At the r2SCAN+rVV10 level, Fd-3m LaRu2 (100) grown on Pnma SrNbO3 (010) shows a separation work of 2.90 J m⁻², a smallest cross-interface atomic separation of 2.14 Å and a ΔΦ (LaRu2 relative to SrNbO3) of 1.78 eV.